Calculated properties

Q: What does r2SCAN+U give for CuFe2Nb3O12 (P-1)?
A: The largest local moment is 3.93 μB, the spontaneous magnetization is 0.00 T and the E(lowest non-FM order) − E(FM) is -23 meV per magnetic atom.

Task: estimate the r²SCAN result for Sr4Os6O19 (I23).
Answer: largest local moment 0.61 μB, spontaneous magnetization 0.00 T and E(lowest non-FM order) − E(FM) -43 meV per magnetic atom